First-principles data

Co1 Fe5 P3 in Amm2 by r2SCAN meta-GGA => crystallographic density Dx 7.31 g/cc, formation energy ΔEcp relative to the most competing phases 13 meV per atom, cohesive energy 4.59 eV atom⁻¹, electronic DOS g(EF) 0.34 per eV per atom
Cd1 F6 Te1 in R-3 by r2SCAN meta-GGA => V/N 16 A^3/atom